DFT results

TlCuTiTe3 (space group P21/m) was studied in DFT (PBEsol), where its energy of formation equals -0.45 eV per atom.

Sr2Sn2SeS3 (space group Cm) was studied in r2SCAN meta-GGA, where its energy of formation equals -1.45 eV per atom.

Within DFT (PBEsol), Sr6Si2SO (space group C2/m) is found to have an energy of formation of -1.16 eV per atom.

Ga5P2Sb3 (space group Imm2) was studied in DFT (PBEsol), where its energy of formation equals -0.19 eV per atom.

MnFeCo2As2 (space group Pmc21) was studied in SevenNet-l3i5 (machine-learned potential), where its energy of formation equals -0.21 eV per atom.

Co4Pt5Ni4 (space group I4/m) was studied in r2SCAN meta-GGA, where its energy of formation equals -0.09 eV per atom.

Within r2SCAN meta-GGA, Ti5Ru6As (space group Immm) is found to have an energy of formation of -0.76 eV per atom.

Ca2AgCu3P4 (space group P-4m2) was studied in r2SCAN meta-GGA, where its energy of formation equals -0.55 eV per atom.

CaCoNi2Ga4 (space group R-3m) was studied in HSE06 hybrid DFT (remark: doubtful: it includes the strain energy of another functional's geometry), where its energy of formation equals -0.33 eV per atom.

Within SevenNet-l3i5 (machine-learned potential), NiBiTe (space group P3m1) is found to have an energy of formation of -0.16 eV per atom.

A sheet of HfZr2Se3Te3 (space group Cm) (1 layer) was studied in mBEEF (remark: doubtful: it includes the strain energy of another functional's geometry), where its energy of formation equals -1.17 eV per atom.

Nb2V2N5 (space group Cm) was studied in r2SCAN meta-GGA, where its energy of formation equals -1.20 eV per atom.

Within HSE06 hybrid DFT, Cs4BeP2 (space group R-3m) is found to have an energy of formation of -0.40 eV per atom.

AuAg (space group Imma) was studied in r2SCAN meta-GGA, where its energy of formation equals -0.08 eV per atom. In the lab, Ag0.5Au0.5 (alloy, Fm-3m) shows a formation enthalpy of -0.95 kcal/mol, or -0.0412 eV/atom (solid solution).

Within DFT-LDA, Sn2Ge8Se5STe4 (space group Amm2) (remark: doubtful: it includes the strain energy of another functional's geometry) is found to have an energy of formation of -0.16 eV per atom.

CaRuRhC2 (space group I-4m2) was studied in rev-vdW-DF2 (remark: doubtful: it includes the strain energy of another functional's geometry), where its energy of formation equals 0.10 eV per atom.

Ni6TiSi4 (space group P-6m2) was studied in vdW-DF-C09 (remark: doubtful: it includes the strain energy of another functional's geometry), where its energy of formation equals -0.61 eV per atom.

CoMg3Zn5 (space group P-62m) was studied in PET-OMat-S (machine-learned potential), where its energy of formation equals -0.06 eV per atom.

MgScRuIrZn2 (space group P1) was studied in DFT (PBEsol), where its energy of formation equals -0.33 eV per atom.

Within r²SCAN+D3(BJ), HfTiNbTe6 (space group Cm) is found to have an energy of formation of -0.74 eV per atom.

Within DFT (PBEsol), MgNi2Si2 (space group I4/mmm) is found to have an energy of formation of -0.45 eV per atom.

Within HSE06 hybrid DFT, Y2S2Se (space group Immm) is found to have an energy of formation of -2.30 eV per atom.

Au3Cu3Ga (space group P63/m) was studied in rMS-RPBEl (remark: doubtful: it includes the strain energy of another functional's geometry), where its energy of formation equals -0.11 eV per atom.

CdHg2Zn2Te5 (space group R3m) was studied in mBEEF (remark: doubtful: it includes the strain energy of another functional's geometry), where its energy of formation equals -0.40 eV per atom.

Within optB88-vdW, SrZn (space group Pnma) (remark: doubtful: it includes the strain energy of another functional's geometry) is found to have an energy of formation of -0.27 eV per atom.

Within HSE06 hybrid DFT, BaZn2InSn (space group P4/nmm) (remark: doubtful: it includes the strain energy of another functional's geometry) is found to have an energy of formation of -0.44 eV per atom.

Within MS-B86bl, Mg3La3Pd2In (space group P-62m) (remark: doubtful: it includes the strain energy of another functional's geometry) is found to have an energy of formation of -0.55 eV per atom.

Li2SiO3 (space group Cmc21) was studied in SevenNet-l3i5 (machine-learned potential), where its energy of formation equals -2.54 eV per atom. In the lab, Li2SiO3 (Cmc21) shows a formation enthalpy of -2.8493 eV/atom (orthorhombic, 298.15 K).

ZrV2N4 (space group Cmcm) was studied in r²SCAN+D3(BJ), where its energy of formation equals -1.35 eV per atom.

BaInAlTe4 (space group P4/nbm) was studied in r2SCAN meta-GGA, where its energy of formation equals -1.04 eV per atom.

Within MACE-MPA-0 (machine-learned potential), Rb6Li2Ag4Bi3Sb (space group Cm) (remark: doubtful: it relaxed to a cell whose proportions differ from the given one's by over 8%) is found to have an energy of formation of -0.28 eV per atom.

Ba3Sr2Ca (space group Cmmm) was studied in r²SCAN+SOC (remark: doubtful: it includes the strain energy of another functional's geometry), where its energy of formation equals 0.03 eV per atom.